DFT results

Calculations on Hf2Pt2AlBi (I-42d) with PET-MAD-S 1.6 (machine-learned potential) yield a bulk modulus of 130 GPa.

Calculations on the MgAg2Cu (100) surface (I4/mmm) (8.0 Å slab) with HSE06 (remark: doubtful: it includes the strain energy of another functional's geometry) yield a surface energy of 1.00 J/m².

With r2SCAN+SOC, we obtain for the Ti2As (001) surface (Pnma) (4.1 Å slab) a theoretical band gap of 0.00 eV.

Calculations on Ti4IrRh (P4/mmm) with PET-OMAD-S (machine-learned potential) yield a bulk modulus of 165 GPa.

With PBEsol, we obtain for the Co3Zn2Ge2 (0001) surface (R-3m) (19.3 Å slab) a surface energy of 1.53 J/m².

Calculations on the NiAsO4 (110) surface (I4_1md) (13.2 Å slab) with PBEsol yield a surface energy of 0.73 J/m².

With LDA, we obtain for the point defect Cd_Al (12-fold site) in Mn3CoAl4 (P4/mmm) (substitution level 1/16) a density of states within about 0.4 eV of the Fermi level of 0.574 states/eV per atom, a spin polarisation near the Fermi level of -35.28 %, a net spin moment of the cell of 30.54 μB and a largest spin moment on one atom of 2.833 μB.

Calculations on Ti4VIr3 (I4/mmm) with PET-OMat-S (machine-learned potential) yield an elastic constant C44 of 80.12 GPa, a Poisson's ratio (Hill average) of 0.322, a longitudinal speed of sound in a polycrystal of 5.194 km/s, a transverse speed of sound in a polycrystal of 2.663 km/s and an elastic Debye temperature of 361.0 K.

With r2SCAN+D3(BJ)-ATM, we obtain for the point defect N_O (site 2 of 4) in Ti3SnO8 (P2) (substitution level 1/32) a net spin moment of the cell of 1 μB and a largest spin moment on one atom of 0.667 μB.

Calculations on a neutral Ir-on-Pt antisite (site 2 of 2) in La8IrPt5 (I-4) (28-atom cell, from the pure elements) with PET-OMAD-S (machine-learned potential) yield a formation energy of 0.70 eV.

Calculations on the Rb2PdSSe (100) surface (Imm2) (3.7 Å slab) with mBEEF yield an electron affinity of 3.03 eV.

With HSE06, we obtain for the (110) surface of Nb5Cu (P4/mmm) (9.3 Å film) a work function of 4.53 eV.